Compound, Space group, Functional, Remark, Result
zinc silicon nitride, "P-6m2, No. 187", DFT-LDA, doubtful: it includes the strain energy of another functional's geometry, enthalpy of formation 0.21 eV per atom
B2 AlIr, "Pm-3m, No. 221", revPBE, doubtful, average DOS within approximately ±0.2 eV of the Fermi level 0.265 states/eV per atom